Computed values

| Formula | System | Theory | Remark | Result |
|---|---|---|---|---|
| near-interfacial V_Si center in a SiO2-on-Si(111) stack | 4.7 Å into Si from interface 2, 4-fold Si-coordinated site | HSE | one site in one model; one charge is only metastable; this method missed its lab check | ε_vert(+1→0) − EV(Si) 0.19 eV; E_rel (q: +1 → 0, after the vertical transition) 0.29 eV; ΔQ between the relaxed geometries of charge states +1 and 0 5.3 amu^½ Å |
| an O vacancy near the interface of HfO2/SiO2 on Si(110) | 1.2 Å into the amorphous SiO2 from interface 1, the upper (110) face of Si against SiO2, at a site bonded to 2 Si | HSE | one site in one model; one charge is only metastable; the defect moves or rebonds away from this site; this method missed its lab check; includes rebonding | ε_vert(-1→0) − EV(Si) 1.15 eV; E_rel (q: -1 → 0, after the vertical transition) 0.46 eV; ΔQ between the relaxed geometries of charge states 0 and -1 10.0 amu^½ Å |